Simulation summary

crystal, space group, system, method, remark, calculated band gap Eg [eV]
tetragonal HfTiCN, P4/mmm, "(110) slab, 4.4 Å film", BLYP, -, 0.00
orthorhombic HgBeS2, Pmn21, -, r²SCAN, -, 1.40
TlCl3, C2/m, -, HSE06+D3, -, 3.50
Sc2SbS, R3m, -, HSEsol, -, 0.00
NbRhCuIn, F-43m, "(110) surface, 6.7 Å film", HISS, -, 0.00
monoclinic Ga3AlIn6P4As6, Pm, -, PBEsol, -, 0.00
tetragonal Ir2UGe2, P4/nmm, "(100) slab, 8.3 Å film", HSE06, not the ground state, 0.00
tetragonal Cd4BeS5, I-4, -, WC, -, 1.40
tetragonal Zn5Pd4Rh, P4/mmm, -, BEEF-vdW, -, 0.00
monoclinic Au3Pd4Ta2, C2/m, "(100) slab, 8.4 Å film", r²SCAN, -, 0.00
LaZnGa3, P21/m, "(001) surface, 11.4 Å film", HISS, -, 0.00
trigonal NiRhRu4, P3m1, "(11-20) slab, 4.0 Å film", HSE06, -, 0.00